* NaMnAs (#129): r2SCAN magnetic moment 0.00 Bohr magnetons per atom